With DFT (r2SCAN), we obtain for Ba_Sr (site 2 of 2) in Sr2ZnAl3 in Cm (1 in 8) an a-axis length of 11.17 Å, a lattice parameter b of 4.740 Å, a length of lattice vector c of 7.938 Å, a doped-site bond distance d_avg, averaged over the 16 nearest neighbours of 3.588 Å and a relative change in mean atomic volume of 1.268 %.
Calculations on the (100) surface of CaRuRhC2 in I-4m2 (14.8 Å film) with r²SCAN+SOC yield a specific surface energy of 1.45 J m⁻².
Calculations on a (0001)-oriented MgPd4Sn2 surface in R-3m (7.2 Å film) with DFT-PBEsol yield a specific surface energy of 0.79 J m⁻².
Calculations on Nb4Fe2NiPtSn4 in I-4 with vdW-DF3-opt2 yield a mixing energy relative to Nb2FePtSn2 and Nb2FeNiSn2 in the I-42d structure of 6.425 meV atom⁻¹.
With DFT (r2SCAN), we obtain for a (11-20)-oriented Ti4NiGaN2 surface in P-6m2 (5.9 Å film) a mean NN distance of 2.118 Å, a slab thickness between the outermost nuclei of 4.406 Å and a closest atom–atom distance of 1.928 Å.
With hybrid DFT (HSE06), we obtain for the (100) surface of BaScSn in P4/nmm (12.4 Å film) (remark: doubtful: it includes the strain energy of another functional's geometry) a specific surface energy of 0.78 J m⁻².
With DFT (r2SCAN), we obtain for Mo_Nb in KNaLaNbO5 in P4/nmm (1 in 4) an a-axis length of 5.794 Å, a length of lattice vector c of 8.248 Å, a doped-site bond distance d_avg, averaged over the 5 nearest neighbours of 1.920 Å and a relative change in mean atomic volume of -0.347 %.
Calculations on neutral H_i in Au8Ag3In2 in Cmmm (26-atom cell) with BEEF-vdW yield a DOS near EF (about ±0.4 eV) of 0.303 states/eV per atom.
Calculations on HfZrMoIr in F-43m with optB88-vdW yield a DOS near EF (about ±0.4 eV) of 0.793 states/eV per atom.
With v2-sregTM, we obtain for In_Sn in Ti2NbSn in Fm-3m (1 in 8) a DOS near EF (about ±0.4 eV) of 0.800 states/eV per atom.
With PET-MAD-S 1.6 (machine-learned potential), we obtain for Sc2Ti2CBi2 in I4/mmm a bulk modulus B of 77 GPa.
With DD-RSH-CAM, we obtain for C_N (site 6 of 8) in ordered Ga0.875Al0.125N in P3m1 (12.5% C) a calculated gap between the highest occupied and lowest unoccupied levels of 0.000 eV.
With DFT (r2SCAN), we obtain for Sr3Au2Sn4 in C2/m a DOS near EF (about ±0.4 eV) of 0.370 states/eV per atom, a Voigt–Reuss–Hill shear modulus of 26.30 GPa, a polycrystalline Young's modulus (Hill) of 67.05 GPa, an isotropic Poisson ratio (VRH) of 0.275, a polycrystalline longitudinal elastic wave velocity vl of 3.415 km/s and a speed of sound (shear waves, polycrystal) of 1.904 km/s.
With r²SCAN+SOC, we obtain for CaYS2 in P6_3/mmc a DOS near EF (about ±0.4 eV) of 0.338 states/eV per atom.
With DSH, we obtain for Mg2SiO4 in P-3m1 a calculated maximum gap around the Fermi energy of 8.853 eV and a calculated gap between the highest occupied and lowest unoccupied levels of 8.853 eV. In experiments on Mg2SiO4 (forsterite, Pnma), the band gap is 8.7 eV (300 K, normal-incidence specular reflectance).
Calculations on ordered Ru2Si0.75Ge0.25 in Pm with PET-OMat-S (machine-learned potential) yield a speed of sound (shear waves, polycrystal) of 3.143 km/s and a Debye temperature from elastic wave velocities of 441.1 K.